DFT results

We ran harmonic transition-state theory on rev-vdW-DF2 on the reaction RuCp2* + O* → Ru(Cp)* + cyclo[CH(O)CHCHCHCH]* on Ru(10-11) (remark: this method missed its lab check on barriers; the path may rise further; only an estimate, as no saddle converged) and found that its lg(kf/s⁻¹) at 200 °C, site-normalised, unit coverages is 0.1, its lg(kf/s⁻¹) at 300 °C, site-normalised, unit coverages is 2.2, its lg(kf/s⁻¹) at 400 °C, site-normalised, unit coverages is 3.7 and its base-10 logarithm of the per-site reverse rate constant in s⁻¹ at 300 °C and unit coverages is -12.8.
We ran harmonic transition-state theory on rev-vdW-DF2 on the dissociation of adsorbed MoO₂Br₂ into adsorbed MoO₂Br and Br on Mo(321) (remark: this method missed its lab check on barriers; it probably has a faster way to split; only an estimate, as no saddle converged) and found that its decadic logarithm of the forward rate coefficient in s⁻¹ at 200 °C is 11.1, its decadic logarithm of the forward rate coefficient in s⁻¹ at 300 °C is 11.3, its decadic logarithm of the forward rate coefficient in s⁻¹ at 400 °C is 11.5, its base-10 logarithm of the per-site reverse rate constant in s⁻¹ at 300 °C and unit coverages is 6.0 and its log10 γ at 300 °C, γ = reaction probability per gas-surface collision is 0.0.
We ran harmonic transition-state theory on r²SCAN+rVV10//rev-vdW-DF2 on the reaction Ti(CH2)(CH3)Cp2* → Ti(CH3)Cp2* + CH2* on Si-terminated C54-TiSi2(111) (remark: the same calculation in rev-vdW-DF2 missed its lab check on barriers) and found that its decadic logarithm of the forward rate coefficient in s⁻¹ at 200 °C is 3.9, its decadic logarithm of the forward rate coefficient in s⁻¹ at 300 °C is 5.5, its decadic logarithm of the forward rate coefficient in s⁻¹ at 400 °C is 6.5 and its base-10 logarithm of the per-site reverse rate constant in s⁻¹ at 300 °C and unit coverages is 6.5.
We ran harmonic transition-state theory on RPBE//rev-vdW-DF2 on the dissociation of adsorbed RhCl(CO) into adsorbed Rh(CO) and Cl on Rh(111) and found that its decadic logarithm of the forward rate coefficient in s⁻¹ at 200 °C is 7.7, its decadic logarithm of the forward rate coefficient in s⁻¹ at 300 °C is 8.6, its decadic logarithm of the forward rate coefficient in s⁻¹ at 400 °C is 9.2 and its base-10 logarithm of the per-site reverse rate constant in s⁻¹ at 300 °C and unit coverages is 11.8.
We ran harmonic transition-state theory on optB88-vdW//rev-vdW-DF2 on SiH₄(ads) → SiH₃(ads) + H(ads) on MoSi₂(112) (tetragonal, Si termination, O precoverage 7.3 nm⁻²) (1.24 nm² of surface per periodic cell) (remark: the same calculation in rev-vdW-DF2 missed its lab check on clean surfaces' barriers; the surface itself rearranges; the layer rearranges into a lower form than its reference; the layer has a lower arrangement that the search missed; counts from the reactant's rearranged layer; may include a further rebuilding of the surface) and found that its decadic logarithm of the forward rate coefficient in s⁻¹ at 200 °C is 4.7, its decadic logarithm of the forward rate coefficient in s⁻¹ at 300 °C is 5.9, its decadic logarithm of the forward rate coefficient in s⁻¹ at 400 °C is 6.7 and its base-10 logarithm of the per-site reverse rate constant in s⁻¹ at 300 °C and unit coverages is -3.5.
When H abstraction from adsorbed cyclo[C(CH₂CH₃)(SiH)CHCHCHCH] giving adsorbed cyclo[C(CH₂CH₃)(Si)CHCHCHCH] and adsorbed H on Ni-terminated δ-Ni₂Si(100) (b < a < c setting) is calculated with harmonic transition-state theory on optB88-vdW//rev-vdW-DF2 (remark: the same calculation in rev-vdW-DF2 missed its lab check on barriers), the decadic logarithm of the forward rate coefficient in s⁻¹ at 200 °C is 13.0, the decadic logarithm of the forward rate coefficient in s⁻¹ at 300 °C is 13.1, the decadic logarithm of the forward rate coefficient in s⁻¹ at 400 °C is 13.1 and the base-10 logarithm of the per-site reverse rate constant in s⁻¹ at 300 °C and unit coverages is 11.4.
We ran harmonic transition-state theory on r²SCAN+rVV10//rev-vdW-DF2 on the dissociation of adsorbed CH₃NHCH₂C into adsorbed CH₃NHCHC and H on Ni(111) (remark: the same calculation in rev-vdW-DF2 missed its lab check on barriers) and found that its decadic logarithm of the forward rate coefficient in s⁻¹ at 200 °C is 8.7, its decadic logarithm of the forward rate coefficient in s⁻¹ at 300 °C is 9.5, its decadic logarithm of the forward rate coefficient in s⁻¹ at 400 °C is 10.0 and its base-10 logarithm of the per-site reverse rate constant in s⁻¹ at 300 °C and unit coverages is 5.9.
When Al(CH₃CH(CH₂)CH₃)2(Me-amd)* → Al(CH₃CH(CH₂)CH₃)2* + Me-amd* on the Al/Co-terminated CoAl(110) surface (Me-amd: N,N'-dimethylacetamidinate) is calculated with harmonic transition-state theory on r²SCAN+rVV10//rev-vdW-DF2 (remark: the same calculation in rev-vdW-DF2 missed its lab check on barriers; the program warned about an electronic state; the slab's lower magnetic state isn't used), the decadic logarithm of the forward rate coefficient in s⁻¹ at 200 °C is 11.5, the decadic logarithm of the forward rate coefficient in s⁻¹ at 300 °C is 11.7 and the decadic logarithm of the forward rate coefficient in s⁻¹ at 400 °C is 11.9.
When the reaction Cu(P(CH3)3)(Cp)* + H* → Cu(P(CH3)3)* + CpH* on Al-terminated θ-CuAl2(001) is calculated with harmonic transition-state theory on RPBE//rev-vdW-DF2 (remark: only an estimate, as no saddle converged), the lg(kf/s⁻¹) at 200 °C, site-normalised, unit coverages is 8.1, the lg(kf/s⁻¹) at 300 °C, site-normalised, unit coverages is 8.7, the lg(kf/s⁻¹) at 400 °C, site-normalised, unit coverages is 9.1 and the base-10 logarithm of the per-site reverse rate constant in s⁻¹ at 300 °C and unit coverages is -0.6.
We ran harmonic transition-state theory on optB88-vdW//rev-vdW-DF2 on the conversion of Al(C₂H₅)* + H* to Al* + C₂H₆* over Al₃Ti(110) with Al termination (remark: the same calculation in rev-vdW-DF2 missed its lab check on barriers) and found that its lg(kf/s⁻¹) at 200 °C, site-normalised, unit coverages is -5.6, its lg(kf/s⁻¹) at 300 °C, site-normalised, unit coverages is -2.3, its lg(kf/s⁻¹) at 400 °C, site-normalised, unit coverages is 0.0 and its base-10 logarithm of the per-site reverse rate constant in s⁻¹ at 300 °C and unit coverages is -3.4.
When dissociation of adsorbed C₂H₅ into C₂H₄* and H* on Si-terminated Mo₃Si(110) is calculated with harmonic transition-state theory on r²SCAN+rVV10//rev-vdW-DF2 (remark: the same calculation in rev-vdW-DF2 missed its lab check on barriers), the decadic logarithm of the forward rate coefficient in s⁻¹ at 200 °C is 0.6, the decadic logarithm of the forward rate coefficient in s⁻¹ at 300 °C is 2.6, the decadic logarithm of the forward rate coefficient in s⁻¹ at 400 °C is 4.0 and the base-10 logarithm of the per-site reverse rate constant in s⁻¹ at 300 °C and unit coverages is 9.1.
We ran harmonic transition-state theory on r²SCAN+rVV10//rev-vdW-DF2 on the fragmentation of surface-bound CH₃CH into CH₃ and CH adsorbates on ZrSi₂(021) (Si as the terminating layer, unit cell edges c < a < b) (remark: the same calculation in rev-vdW-DF2 missed its lab check on barriers) and found that its decadic logarithm of the forward rate coefficient in s⁻¹ at 200 °C is -8.7, its decadic logarithm of the forward rate coefficient in s⁻¹ at 300 °C is -5.0, its decadic logarithm of the forward rate coefficient in s⁻¹ at 400 °C is -2.3 and its base-10 logarithm of the per-site reverse rate constant in s⁻¹ at 300 °C and unit coverages is -14.3.